Calculated properties

r2SCAN ΔSCF predicts that a pair made of lanthanum on the strontium site and a vacancy on the titanium sublattice (La_Sr–V_Ti) in tetragonal strontium titanium oxide (charge -3, atom: O with 1 Ti at 1.80 Å, 1 La at 2.51 Å and 3 Sr at 2.52 to 2.84 Å, 2.1 Å from the defect) (remark: such values missed their lab check) has an O 1s binding energy shift with respect to the corresponding site in the pristine bulk of -0.47 eV, an O 1s core-level binding energy shift relative to the average over O sites in the perfect crystal of -0.47 eV, an O 1s BE shift due to initial-state effects, relative to the same lattice site in the pristine bulk of -0.47 eV and a final-state contribution to the O 1s core-level shift relative to the same site in the perfect crystal of 0.00 eV.
PBEsol predicts that the band of the antisymmetric Si-H stretch of SiH3 bonded to Si (one mode per cell) at the reacting site after the step Si2H6(g) → Si2H5* + H* (at two bonded surface atoms (bare Si and bare Si)) on otherwise H-terminated Si(110) (1.3 nm² cell) (remark: not checked against measurements; the product may have lower forms) has an IR intensity per cell with the field normal to the surface of 0.4 km/mol.
RPBE//r2SCAN+rVV10 predicts that the removal of one surface atom as NO(g) on initially clean cubic TaN(100) with 7.8 nm⁻² of N replaced, each by 2 O (0.77 nm² cell) (remark: not checked against measurements; a rebuilt layer, which a real surface needn't reach; an upper bound; r2SCAN+rVV10's magnetism here may be an artefact; the slab may be too thin; the starting surface has a lower form) has a lowest-energy removal cost among the sites examined, any ligands taken off the surface of 8.08 eV.
rev-vdW-DF2//r2SCAN+rVV10 predicts that the reaction N2(g) → N2* (addition to dangling bonds; one N atom bonds to each site) at two top atoms that face each other across a trough (bare Si and bare C) on 4H-SiC (112̄0) surface with the remaining sites H-covered (1.07 nm² cell) (remark: not checked against measurements) has a reaction energy ΔE, separated reactants → product of -0.57 eV.
LAK on r2SCAN geometries gives an O atom (bonded to 2 In and 1 Ga; 2.86 Å from the defect) at an O vacancy holding one H (charge +1; as H on metal; the missing O was bonded to 4 In; nearest metals In at 2.0 Å, In at 2.2 Å, In at 2.2 Å, In at 2.3 Å and Ga at 3.3 Å) in amorphous indium gallium zinc oxide with an atomic ratio of In:Ga:Zn = 3:2:1 (remark: such values missed their lab check; a learned potential made the glass) a nuclear quadrupole coupling constant C_Q of ¹⁷O of 4.84 MHz.
optB86b-vdW on r2SCAN geometries gives La migration by the vacancy mechanism in Ni2Si in Pnma (on Ni's site, paired with a vacancy of Ni, axes b < a < c) (remark: not checked against measurements; the whole cell distorts, so it may depend on the cell's size; activation energies built on it missed their lab check) an activation energy for migration in the [010] direction of 2.15 eV, an upper-bound activation energy for migration in three dimensions of 2.25 eV and a highest transition-state energy among the impurity hops, referenced to the ground-state impurity–vacancy complex of 2.13 eV.
ωB97X-D3(BJ) predicts that the product complex of the gas-phase ligand exchange Ru(Me-amd)2(CO)2 + AlCl3 → Ru(Me-amd)Cl(CO)2 + Al(Me-amd)Cl2 (singlet; Me-amd: N,N'-dimethylacetamidinate) has a r_Al–N (bond formed during the reaction) of 1.94 Å and a Mayer bond order (MBO) of the Al–N bond created during the reaction of 1.17.
HSE06 gives a regular Si atom (as a self-trapping site) near the interface of HfO2/SiO2 on Si(001) (model 2) (1.6 Å into the amorphous SiO2 from interface 3, the second interface of SiO2 with HfO2, at a site bonded to 4 O) (remark: one site in one model; shallow levels aren't counted) a Fermi-level-independent charge state within the band gap of Si of 0.00 e.
r2SCAN ΔSCF on r2SCAN+rVV10 geometries predicts that a surface O atom (bonded to H and Hf, and to Ti of the adsorbate; level with the adsorbate-free surface's top heavy atom; one of 2 alike) beside intact adsorbed TiI4 on amorphous HfO₂ with a surface OH density of 6.7 nm⁻² (coverage 0.84 per nm²) (remark: its lab check passed, but had no case like this; one small patch, and a learned potential made the glass) has an O 1s core ionization energy (relative to the vacuum level of the surface with no adsorbate, calibrated using one experimental peak) of 536.21 eV, a ΔBE(O 1s) vs. the substrate peak of 1.86 eV, an initial-state component of the O 1s binding energy shift with respect to the substrate line of 1.19 eV and a final-state relaxation term in BE(O 1s) − BE(substrate O 1s) of 0.67 eV.
r2SCAN-D4//ωB97X-D3(BJ) predicts that the gas-phase dissociative electron attachment e⁻ + Ge(MeCp)2 → Ge(MeCp)⁻ (rearranged) + MeCp (remark: not checked against measurements) has a thermodynamic energy threshold E_thr at 0 K of 1.83 eV.
rev-vdW-DF2 predicts that the net deposition reaction 5 Ti(N(CH₃)₂)4(gas) + 6 SiH₃Cl(gas) = Ti₅Si₃(solid) + 3 SiH₂Cl₂(gas) + 20 CH₃NCH₂(gas) + 16 H₂(gas) (remark: this method missed its lab check, putting depositions too far uphill) has a ΔE_elec of reaction of 26.05 eV, a reaction free energy at 200 °C with each gas at 1 bar of 4.34 eV, a reaction free energy at 300 °C with each gas at 1 bar of 0.55 eV and a reaction free energy at 400 °C with each gas at 1 bar of -3.27 eV.
r2SCAN gives V_O–H complex near the a-La₂O₃/a-SiO₂ interface (1.6 Å into the amorphous SiO2 from interface 1) (remark: one site in one model; shallow levels aren't counted; the passivant doesn't stay bonded at the defect; the defect moves or rebonds away from this site; its depth differs with its charge) an energetically favored charge state with the Fermi level at the top of the valence band of amorphous La₂O₃ of 3 e and a stable charge state with the Fermi level at the conduction band minimum of a-La₂O₃ of -1 e.
rev-vdW-DF2 predicts that the band of the antisymmetric Si-N stretch of NH bonded to two Si (2 modes per cell) at the reacting site after the step N-H* + HfI4 → N-HfI3* + HI on β-Si₃N₄(0001) with 6.0 NH₂/nm² and 6.0 NH/nm² (1.5 nm² cell) (remark: such values missed their lab check in r2SCAN+rVV10; the product may have lower forms) has an intensity-weighted band center in the harmonic approximation of 932 cm^-1.
HISS + one-dimensional multiphonon theory with HSE06 coupling predicts that an aluminum antisite on the arsenic site (Al_As) in cubic aluminium arsenide (net spin 2 μB at charge +2 and 3 μB at charge +1) (remark: one charge is never the lowest (negative U); such values missed their lab check badly, and real capture can be far faster) has a direct multiphonon-emission cross section for valence-band hole capture at 300 K, q = +1 of 8.8e-17 cm².
r2SCAN+rVV10 gives one He atom on free-standing monolayer h-BN with a triangular 16-atom hole (ten B and six N) whose 12 rim atoms are replaced by O (the relaxed defect's two sides differ, and one is called the upper, in its physisorption well on the upper side) a height above the mid-plane of the sheet of 0.59 Å, an in-plane distance from the defect centre of 0.15 Å, a net Bader charge of helium of 0.00 e, a shortest guest–sheet He–O distance of 3.79 Å, a maximum displacement of the membrane atoms of 0.04 Å and a total spin magnetic moment of 0.00 μ_B.
transition-state theory on PBE0-D3(BJ) on r2SCAN+rVV10 geometries gives one Kr atom in La₂Si₂O₇ in non-crystalline form (remark: not checked against measurements; a learned potential made the glass; uncertain by an order of magnitude or more; a real film may be far more permeable; in some cells a lower path may be missing, or the top is approximate, as no saddle converged, or what the saddle joins is unconfirmed, or one of the path's saddles is unconfirmed, so the barrier may be too low, or the energy may include a settling of the glass, or the gas only turns or shifts at the saddle) a log₁₀[P/(mol m⁻¹ s⁻¹ Pa⁻¹)] for the dilute gas at 25 °C, 5-cell median of -72.9, a log₁₀[P/(mol m⁻¹ s⁻¹ Pa⁻¹)] for the dilute gas at 200 °C, 5-cell median of -51.3, a log₁₀[P/(mol m⁻¹ s⁻¹ Pa⁻¹)] for the dilute gas at 400 °C, 5-cell median of -40.4 and a log₁₀[P/(mol m⁻¹ s⁻¹ Pa⁻¹)] for the dilute gas at 900 °C, 5-cell median of -29.3.
r2SCAN predicts that an O atom (bonded to 2 Ga and 1 Zn; 2.57 Å from the defect) at an O vacancy holding one H (charge +1; as H on metal; the missing O was bonded to 1 In and 2 Ga; nearest metals Ga at 1.6 Å, In at 2.5 Å, Ga at 2.8 Å, Ga at 2.8 Å and In at 3.2 Å) in amorphous indium gallium zinc oxide with an atomic ratio of In:Ga:Zn = 2:3:1 (remark: not checked against measurements; a learned potential made the glass; includes a lasting rearrangement of the glass; without the cell's charged background, about 0.2 eV higher per unit of positive charge; with the core hole its sign may differ) has an O 1s binding energy shift in the initial-state approximation, relative to the O mean in the pristine film of 0.51 eV and an initial-state chemical shift of the O 1s XPS binding energy from the same atom's defect-free value of -0.21 eV.
r2SCAN predicts that a pair made of germanium on the gallium site and zinc on the gallium site (Ge_Ga–Zn_Ga) in monoclinic gallia (in its lowest form at each charge) (remark: not checked against measurements) has a P_min (q = 0), lowest principal value of the elastic dipole tensor Pij (P > 0 for expansion) of 1.3 eV, a P2 (q = 0), elastic dipole tensor eigenvalue with P1 ≤ P2 ≤ P3 (positive for expansion) of 1.5 eV and an elastic dipole tensor, max. principal value (q = 0, > 0 for expansion) of 1.7 eV.
G0W0@ωB97X-D3(BJ)//ωB97X-D3(BJ) predicts that gaseous ClF3 (name: chlorine trifluoride) has a BE of occupied level 7 (levels counted from the highest, degeneracies grouped) of 19.3 eV.
ωB97M-V//ωB97X-D3(BJ) gives the gas-phase abstraction Co(EtCp)2 + CH3 → Co(cyclo[C(CHCH3)CHCHCHCH])(EtCp) + CH4 (remark: this method missed its lab check on activation energies) a ΔH‡ (298 K, triplet path, vs. separated reactants) of 31.8 kJ mol⁻¹.
DD-PBE0 on HSE06 geometries gives Co on Al's site in wurtzite AlN in P63mc (charge -2, spin 1, about C1 symmetry, nucleus: Al with 4 N at 1.88 to 1.89 Å, 5.02 Å from the atom with the most spin) a quadrupole coupling constant CQ(²⁷Al) of -0.41 MHz and a spin density integrated over the atom's Voronoi cell of 0.002 electrons.
LC-ωPBE-D3(BJ)/SMD//B3LYP-D4 gives the cleavage of the Ta–O bond by aqueous F⁻ in the TaO(OH)₂-OTaO(OH)₂ cluster model of Ta₂O₅ (1 further explicit water, etchant at 1 mol/L, a path on which the metal first binds the new group) (remark: this method missed its lab check; in ωB97M-V/SMD it lies below a neighboring minimum, so is no barrier from that side; includes the metal's uptake of water; the metal may hold too few waters; with so few waters the separated reactants lie too high, so the etchant seems too reactive; forms with a further bridge, which can be much lower, were left out) a Gibbs energy of activation Δ‡G for TS1 measured from the isolated reactants (formation of the Ta-F bond, 25 °C) of -39.4 kJ mol⁻¹.
r2SCAN molecular dynamics gives a PKA on the O sublattice of Si₂N₂O (disilicon dinitride oxide) (sinoite structure, axes c < b < a, bonded to 2 Si, 200-atom cell at 0 K, kicked about 3° off [001], 79° from pointing at a bonded neighbour, on a line that passes 0.2 Å from the O atom 4.8 Å ahead, one trajectory after a recoil of 17.2 eV) (remark: may be off, as a trajectory didn't conserve energy well) a recoil atom kinetic energy after 314.87 fs of 0.30 eV.
r2SCAN+rVV10 gives the reaction La-O-H* + GaMe3 → La-O-GaMe2* + CH4 (next cycle's ligand exchange; following O-H* + LaCp3 → O-La(C5H5)2* + CpH and then O-La(C5H5)2* + H2O → O-La(C5H5)(OH)* + CpH and then O-La(C5H5)(OH)* + H2O → O-La(OH)2* + CpH; the grafted La is bonded to two O and two OH of the surface) on α-cristobalite SiO2(101) with 4.9 single silanols per nm² (1.63 nm² cell) (remark: not checked against measurements; the starting surface has a lower form) an adsorption energy E_ads of the reactant (negative = exothermic) of -1.41 eV, a reaction energy from separated reactants to separated products of -1.18 eV, a reaction energy ΔE at the best site sampled, with reactants and products at infinite separation of -1.32 eV, an energy of reaction with all products still adsorbed, relative to the isolated reactants of -1.30 eV and a ΔE for desorption of the volatile product of 0.11 eV.
optB88-vdW//rev-vdW-DF2 gives the surface reaction Si₃H₈* → SiH₃SiH₂* + SiH₃* on NiSi(111) (Ni/Si termination) precovered with 0.6 iPr-dad/nm² (1.54 nm² cell, iPr-dad: 1,4-diisopropyl-1,4-diazabutadiene) (remark: the same calculation in rev-vdW-DF2 missed its lab check on clean surfaces' barriers; an adsorbed state may be short-lived; a lower path, on which other bonds change too, may exist) an Ea from the adsorbed reactant of 0.80 eV.
harmonic transition-state theory on r2SCAN+rVV10//rev-vdW-DF2 gives the reaction Ti(CH3)2Cp2* + H* → Ti(CH3)Cp2* + CH4* on Si-terminated TiSi(210) (axes b < c < a) (remark: the same calculation in rev-vdW-DF2 missed its lab check on barriers) a log10(kf/s⁻¹) at 200 °C, per site at unit coverages of 2.6, a log10(kf/s⁻¹) at 300 °C, per site at unit coverages of 4.5, a log10(kf/s⁻¹) at 400 °C, per site at unit coverages of 5.9 and a log10 of the site-normalized backward rate constant in s⁻¹ at unit coverages, 300 °C of -3.4.
LC-ωPBE-D3(BJ)/SMD//B3LYP-D4 predicts that aqueous scission of the Si-Si bond in SiH(OH)-Si by F⁻ together with NH₄⁺ on the edge of a 10-atom silicon cage terminated with H, a cluster model of Si (100) (3 further explicit waters, etchant at 1 mol/L, its parts already together, associative path) (remark: this method missed its lab check; the change with temperature is unreliable; B3LYP-D4 and ωB97M-V disagree, so the saddle may be misplaced) has a log10(k_Eyring/s⁻¹) per bond at 80 °C with 1 mol/L pre-associated etchant of 1.2.
r2SCAN gives the W vacancy in C11b-WSi₂(112) (Si termination) (top atoms shifted to the lowest form found in the cut's own cell) (remark: not checked against measurements; its lowest form is Si vacancy plus W vacancy plus Si adatom; a lower path may exist; may depend on the cell's size; this form of the face wouldn't be stable in equilibrium; an unusually large prefactor, for which the harmonic approximation is untested) a ν0 across [111̄] from the Vineyard formula of 3600 THz.
CCSD(T) with measured sublimation enthalpies and rev-vdW-DF2's formation energy of the solid gives the reaction TaH3Cp2(g) + 6 SiH2I2(g) → TaSi2(s) + cyclo[CH(SiH3)CHCHCHCH](g) + 3 SiI4(g) + 5/3 CH3CCH(g) + 31/6 H2(g) a change in enthalpy on reaction, ΔH, at 298 K of 1.13 eV.
r2SCAN+rVV10 predicts that a free-standing SnO₂(110) thin film (rutile, P42/mnm, 6 cation layers) (2×1 cell, bare, doped with 1 Ge for Sn per 43 Å² cell, dopants in the outermost cation layer) (remark: not checked against measurements; the k-mesh can miss a band edge) has an ionisation potential of the dopant-side surface of 7.76 eV, an IE (face away from the dopants) of 7.54 eV, an EA (surface nearest the dopants) of 6.75 eV, an electron affinity (EA) at the face farther from the dopants of 6.53 eV and a calculated electronic band gap (counting any surface states) of 1.01 eV.
HSE06 predicts that C_i near the Al₂O₃/4H-SiC(0001) interface (0.6 Å into the amorphous Al2O3 from interface 2, the C face, (000-1), of 4H-SiC against Al2O3, bonded to 1 C + 1 O at charge +2, bonded to 1 Al + 1 C + 1 O at charge -4) (remark: one site in one model; one charge is only metastable; includes a wider rearrangement of the stack; this method missed its lab check; includes rebonding) has a mass-weighted atomic displacement on charge capture or emission, ΔQ (+2/0) of 21.4 amu^½ Å.
r2SCAN gives an In atom (bonded to 5 O at 2.05 to 2.17 Å) in amorphous In-Ga mixed oxide with a molar In-to-Ga ratio of 1:1 (defect-free, quenched sample 5) (remark: such values missed their lab check, which had only other elements; a learned potential made the glass; the sign means little, as η is near 1) a ¹¹⁵In quadrupole coupling C_Q (eQV_zz/h) of 96 MHz and an asymmetry parameter η of the electric field gradient tensor of 0.91.